At the ωB97M-V//r2SCAN+rVV10 level, the reaction [C6H4N3]* + Mo(CO)6 → [C6H4N3]Mo(CO)5* + CO at a full inhibitor layer of benzotriazole (bound by benzotriazole + OH* → C6H4N3* + H2O; 2.1 per nm²), less one molecule per cell, on amorphous SiO₂ surface with an OH density of 4.1 nm⁻² (1.45 nm² of surface per supercell) (remark: not checked against measurements; one patch of a glass that a learned potential made; the reference layer relaxed to a lower form; the slab has a lower form) shows a final-state energy with products adsorbed, relative to reactants at infinite separation of 0.11 eV and a ΔE, separated reactants → separated products of 0.33 eV.
At the PBEsol ΔSCF on r2SCAN+rVV10 geometries level, a C atom (bonded to 2 H, C and S) of intact adsorbed EtSH on bare β-Si₃N₄ (0001) surface (θ = 0.67 nm⁻²) (remark: not checked against measurements; the surface is metastable, as it has a lower form; at best metastable, as a reacted form is lower) shows a core-level C 1s binding-energy shift (relative to C bonded to 2 H, C and S in gaseous EtSH) of -0.20 eV.
At the RPBE//rev-vdW-DF2 level, BCl3 adsorbed on Ru(0001) (remark: the same calculation in rev-vdW-DF2 missed its lab check) shows an adsorption energy E_ads (negative = bound) of -0.31 eV and a formation energy E_f with respect to gaseous HCl, BH₃ and H₂ of -2.44 eV.
At the r2SCAN+rVV10 level, the reaction Si-O + HF → Si-F + H-O of one molecule with one Si-O bond in a-SiOₓ (x = 1.75, Si₄₀O₇₀ model) (at one 1.65 Å bond picked for a low transition state, with the attacked Si bonded to 3 O and 1 Si, and the leaving O to 2 Si at an angle of 135° to the bond, at the transition state) (remark: the glass is a bond-switching model) shows an imaginary wavenumber ν̃‡ with the spectator glass atoms fixed of 540 cm-1, a r(Si_attacked–O_leaving) of 1.81 Å, an internuclear distance r between the attacked silicon and the fluorine of the attacking molecule of 2.03 Å, a distance between the F of the molecule and the transferred H of 1.26 Å and a distance between the leaving O and the transferred H of 1.13 Å.
At the GGA-PBEsol level, an adatom of silicon on the Si-terminated (001) facet of the I4/mmm phase of Pt₂Si (lowest-energy termination, no surface reconstruction) (remark: the same calculation in r2SCAN missed its lab check on pure metals' adatoms; this ideal face wouldn't be stable in equilibrium) shows a diffusion barrier E_m of 0.25 eV and an activation energy for diffusion (formation + migration), stoichiometric crystal at 300 °C of 2.16 eV.
According to ωB97M(2)//PBE0-D3(BJ), the gas-phase reaction GeH3(NMe2) → GeH2(NMe2) + H has a bond dissociation enthalpy at 298 K of 335.3 kJ/mol.
According to r2SCAN on r2SCAN+rVV10 geometries, a surface Ir atom (bonded to H and 9 Ir, and to Se of the adsorbate; 0.1 Å above the adsorbate-free surface's top heavy atom) beside reacted H2Se (split into Se (on Ir) and 2 × H (on Ir)) on bare Ir(111) (coverage 0.98 per nm²) (remark: other products may be lower) has a Q_Bader of Ir (ground state) of 0.00 e and a QTAIM charge of Ir in the presence of the core hole, including the hole's charge of -0.15 e.
According to HSE06 on r2SCAN geometries, a Zn atom (neighbours O at 1.93, 1.96, 2.02 and 2.24 Å; nearest metal Ga at 2.89 Å; 4.42 Å from the defect) at an O vacancy holding one H (charge 0; as H on metal; the missing O was bonded to 3 Ga; nearest metals Ga at 1.9 Å, Ga at 1.9 Å, Ga at 2.0 Å, Ga at 3.6 Å and Zn at 3.7 Å) in amorphous Ga-Zn mixed oxide with a molar Ga-to-Zn ratio of 5:1 (remark: a learned potential made the glass; this form is never the stable one in HSE06) has a s-orbital spin population in the atom's PAW sphere of 0.003 electrons, a p component of the local spin magnetization in the PAW sphere of 0.002 electrons and a d contribution to the atomic spin moment inside the PAW sphere of 0.002 electrons.